First-principles data

TiSiC2 (P3m1), neutral C vacancy (V_C) (site 2 of 6), cell size N_atoms = 36 / DFT (PBEsol) (remark: doubtful: the moment doesn't fit the electron count, so bands are partly filled on this k-mesh) / net spin moment of the cell 1.043 μB / largest spin moment on one atom 0.089 μB
MgCdCl4, neutral Cl vacancy (V_Cl) (next to 1 Cd and 2 Mg) in a sheet, cell size N_atoms = 24 / vdW-DF2 (remark: doubtful) / net spin moment of the cell 0.000 μB / largest spin moment on one atom 0.000 μB
In4Ga3AlN8 (Cm), neutral In vacancy (V_In) (site 1 of 4), cell size N_atoms = 32 / DFT (r2SCAN) / net spin moment of the cell 3 μB / largest spin moment on one atom 0.599 μB
Rb2PtC2 (P-3m1), B substituting for C, 1 in 12 / DFT (PBE) (remark: doubtful) / net spin moment of the cell 0.999 μB / largest spin moment on one atom 0.262 μB
NaScO2 (R-3m), Cd-for-Na substitution (Cd_Na), doped at 1 in 7, biaxially strained by +4.5% in the (0001) plane / DFT-LDA (remark: doubtful) / net spin moment of the cell 0.408 μB / largest spin moment on one atom 0.240 μB
NaLuS2 (R-3m), As-for-S substitution (As_S), 1/14 substitution / DFT (r2SCAN) / net spin moment of the cell 0.999 μB / largest spin moment on one atom 0.326 μB
GaAl3O6 (R3), neutral Ga vacancy (V_Ga), cell size N_atoms = 40 / PBEsol+D3 / net spin moment of the cell 3 μB / largest spin moment on one atom 0.293 μB
CsAlO2 (Fd-3m), N-for-O substitution (N_O), 1/16 substitution / AM05 / net spin moment of the cell 1 μB / largest spin moment on one atom 0.498 μB
rutile GeO2 (P4_2/mnm), As-for-O substitution (As_O), 1/16 substitution / PBEsol+D3 / net spin moment of the cell 1 μB / largest spin moment on one atom 0.570 μB
ZnGeN2 (R-3m), neutral Ge vacancy (V_Ge), cell size N_atoms = 28 / WC (remark: doubtful: the moment doesn't fit the electron count, so bands are partly filled on this k-mesh) / net spin moment of the cell 1.215 μB / largest spin moment on one atom 0.077 μB
GeSi3O8 (P2/m), N-for-O substitution (N_O) (site 4 of 4), 12.5% N doping / DFT (PBE) / net spin moment of the cell 1 μB / largest spin moment on one atom 0.557 μB
MgZnO2 (R3m), neutral Zn vacancy (V_Zn), cell size N_atoms = 28 / PBEsol+D3(BJ) / net spin moment of the cell 2 μB / largest spin moment on one atom 0.335 μB
TlAlF4 (I4/mcm), neutral F vacancy (V_F) (2-fold site), cell size N_atoms = 24 / DFT (PBEsol) / net spin moment of the cell 1 μB / largest spin moment on one atom 0.050 μB
B1 AlN, C-for-N substitution (C_N), 12.5% C doping / DFT (r2SCAN) (remark: doubtful: the moment doesn't fit the electron count, so bands are partly filled on this k-mesh) / net spin moment of the cell 0.713 μB / largest spin moment on one atom 0.270 μB
GaIn6P7 (R3m), neutral P vacancy (V_P) (site 2 of 7), cell size N_atoms = 42 / PBE+D3(BJ) (remark: doubtful) / net spin moment of the cell 0.131 μB / largest spin moment on one atom 0.012 μB
Mg4SnSiO8 (F-43m), P substituting for O (next to 1 Si), 6.25% P / DFT (PBE) / net spin moment of the cell 1 μB / largest spin moment on one atom 0.344 μB
BN, Ge substituting for B in a sheet, 1 in 16 / DFT (PBE) / net spin moment of the cell 1 μB / largest spin moment on one atom 0.301 μB
dolomite CaMgC2O6 (R-3), neutral Mg vacancy, 40-atom cell / DFT (r2SCAN) / net spin moment of the cell 2 μB / largest spin moment on one atom 0.155 μB
β-Si3N4 (P6_3/m), neutral N vacancy (V_N) (site 2 of 2), cell size N_atoms = 28 / PBE+D3 (remark: doubtful) / net spin moment of the cell 0.475 μB / largest spin moment on one atom 0.033 μB
Mg4SnGeSi2N8 (P1), neutral Mg-on-Si antisite (Mg_Si) (site 2 of 2), cell size N_atoms = 32 / BLYP / net spin moment of the cell 1.999 μB / largest spin moment on one atom 0.253 μB
zinc blende CdSe, neutral Cd vacancy (V_Cd), cell size N_atoms = 32 / PBE+D3 (remark: doubtful: the moment doesn't fit the electron count, so bands are partly filled on this k-mesh) / net spin moment of the cell 0.691 μB / largest spin moment on one atom 0.091 μB
Sn3PbSe4 (Pm-3m), Al-for-Pb substitution (Al_Pb), 1/4 substitution / DFT-LDA (remark: doubtful: the moment doesn't fit the electron count, so bands are partly filled on this k-mesh) / net spin moment of the cell 0.749 μB / largest spin moment on one atom 0.209 μB
Ti2NbVO8 (P1), neutral H in an interstitial position (H_i), cell size N_atoms = 36 / DFT-LDA (remark: doubtful: the moment doesn't fit the electron count, so bands are partly filled on this k-mesh) / net spin moment of the cell 6.842 μB / largest spin moment on one atom 1.284 μB
In3Ga2AlN6 (Cm), neutral Ga vacancy (V_Ga) (site 2 of 2), cell size N_atoms = 36 / DFT (PBEsol) (remark: doubtful: the moment doesn't fit the electron count, so bands are partly filled on this k-mesh) / net spin moment of the cell 2.876 μB / largest spin moment on one atom 0.474 μB
ferroelectric LiTaO3 (R3c), Pd-for-Li substitution (Pd_Li), 1/8 substitution / DFT (r2SCAN) / net spin moment of the cell 1 μB / largest spin moment on one atom 0.783 μB
YAl2N3 (P-3m1), neutral Y vacancy, 24-atom cell / mBJ / net spin moment of the cell 3 μB / largest spin moment on one atom 0.338 μB
InAlN2 (Cm), Si substituting for N (site 2 of 6), 1 in 18 / DFT (r2SCAN) / net spin moment of the cell 1 μB / largest spin moment on one atom 0.201 μB
Al2CTe (R3m), neutral C vacancy (V_C), cell size N_atoms = 28 / MS2 (remark: doubtful: the moment doesn't fit the electron count, so bands are partly filled on this k-mesh) / net spin moment of the cell 1.831 μB / largest spin moment on one atom 0.079 μB
SnGeSi2O8 (Cmm2), H-for-O substitution (H_O) (next to 1 Ge, 1 Si and 1 Sn), 6.25% H doping / DFT (PBE) (remark: doubtful) / net spin moment of the cell 0.112 μB / largest spin moment on one atom 0.011 μB
GaAl6As7 (Cm), neutral As vacancy (site 6 of 7), 42-atom cell / PBE+D4 (remark: doubtful) / net spin moment of the cell 1 μB
InGaAlN3 (Cm), neutral Al vacancy (V_Al) (site 1 of 2), cell size N_atoms = 24 / DFT (PBE) / net spin moment of the cell 3 μB / largest spin moment on one atom 0.605 μB
Mg5ZnO6 (C2/m), N-for-O substitution (N_O) (next to 5 Mg and 1 Zn), 16.7% N doping / PBE+D3 (remark: doubtful: the moment doesn't fit the electron count, so bands are partly filled on this k-mesh) / net spin moment of the cell 0.778 μB / largest spin moment on one atom 0.463 μB